compound & symmetry & case & functional & result & measured \\
\hline
Ti2Mo9Tc & P-3m1 & spin-orbit: if heavy & phonons alone in r2SCAN, at 300 K & r2SCAN electron-phonon resistivity at 300 K, SOC-corrected where applicable 7.26 μΩ cm; electronic mean free path ℓ at T = 300 K from r²SCAN, with any spin–orbit coupling correction included 13.8 nm & - \\
ordered Cd₀.₈Zn₀.₂Te & R3m, no. 160 & - & HSE06+D3 & calculated bandgap 1.68 eV & Cd0.8Zn0.2Te (alloy, F-43m): optical gap = 1.57 eV (300 K, transmission cut-on energy, optical transmission) \\
SnAl₆Ga₃LiAs₁₀ & R3m, no. 160 & temperature: 300 & Boltzmann equation in the hybrid HSE06 & HSE06-BTE ⟨κ_l⟩ at 300 K 16.35 W/m-K; κ_L along the lowest-κ_L direction (HSE06, 300 K) 2.62 W/m-K; HSE06 anisotropy ratio (max/min) of the lattice thermal conductivity at 300 K 8.8; HSE06 average phonon linewidth-to-frequency ratio at 300 K 0.9 %; HSE06 BTE fraction of phonon thermal conductivity arising from intermode tunneling at 300 K 1.21 % & - \\
Mg₂₃Sr₆Li(310) surface & Fm-3m, no. 225 & - & r2SCAN meta-GGA & specific surface energy 0.67 J/m² & - \\
WMoO6 & R3 & - & r2SCAN meta-GGA & magnetic moment 0.00 μ_B/atom & - \\
Ta₂Au₃Cu₃Se₈ & C222, no. 21 & - & HSE06 hybrid DFT & magnetic moment 0.00 μ_B/atom & - \\
Tl3GeTe3 & R-3 & temperature: 600, bands: hse06, carriers: holes, doping: 19 & r2SCAN's bands fitted to HSE06's (with spin-orbit coupling) & bandgap of the input band structure (HSE06 with SOC) 1.18 eV & - \\
Tl2BiInSe4 & R-3m & - & r2SCAN meta-GGA & formation energy -0.57 eV atom⁻¹ & - \\